First-principles data

| Formula | System | Functional | Remark | Result |
|---|---|---|---|---|
| amorphous SiO2 with 4.1 OH per nm² | band of the C-C stretch of CH bonded to two C and Hf (the higher in wavenumber of 2 such; 2 modes per cell) at the reacting site after the step O-H* + O-Hf(C5H5)(NMe2)2* → (O)2Hf(C5H5)(NMe2)* + HNMe2 (earlier: HfCp(NMe2)3 binds at O-H and loses NMe2 as HNMe2), 1.5 nm² cell | rev-vdW-DF2 | not checked against measurements; one small patch, and a learned potential made the glass; the product may have lower forms | IR band intensity per simulation cell (electric field along the surface normal) 0.0 km/mol |
| adsorbate-free Si(001)-(2x1) | band of the antisymmetric deformation of CH3 bonded to Si (2 modes per cell) at the reacting site after the step SiH3CH3(g) → SiH2CH3* + H* (at the two atoms of one dimer (bare Si and bare Si)), A_cell = 2.4 nm² | PBEsol | not checked against measurements; the product may have lower forms; rough, from few k-points | infrared intensity per cell, sum of the two in-plane polarizations 21 km/mol |